Simulation summary

## RhAl [Pm3̄m], O at an interstitial site (Oᵢ)
PBEsol results
remark: not checked against measurements
formation energy relative to the most stable O site in the extreme Rh-rich limit, where a native defect has zero formation energy: 0.60 eV
formation energy relative to the most stable O site in the extreme Al-rich limit, where a native defect has zero formation energy: 2.43 eV
formation energy relative to the most stable O site, at the midpoint of the chemical potential range: 1.51 eV

## Al₂Ti [Cmmm], O at an interstitial site (Oᵢ), a < b setting
RPBE results
remark: not checked against measurements
formation energy relative to the most stable O site in the extreme Al-rich limit, where a native defect has zero formation energy: 0.00 eV
formation energy relative to the most stable O site in the extreme Ti-rich limit, where a native defect has zero formation energy: 0.00 eV
formation energy relative to the most stable O site, at the midpoint of the chemical potential range: 0.00 eV

## TiSi₂ [Fddd], O at an interstitial site (Oᵢ), a shortest, b intermediate, c longest
PBEsol results
remark: not checked against measurements
formation energy relative to the most stable O site in the extreme Ti-rich limit, where a native defect has zero formation energy: 0.14 eV
formation energy relative to the most stable O site in the extreme Si-rich limit, where a native defect has zero formation energy: 0.83 eV
formation energy relative to the most stable O site, at the midpoint of the chemical potential range: 0.00 eV

## Al₆Re [Cmcm], O at an interstitial site (Oᵢ)
r²SCAN results
remark: not checked against measurements
formation energy relative to the most stable O site in the extreme Al-rich limit, where a native defect has zero formation energy: 0.00 eV
formation energy relative to the most stable O site in the extreme Re-rich limit, where a native defect has zero formation energy: 0.00 eV
formation energy relative to the most stable O site, at the midpoint of the chemical potential range: 0.00 eV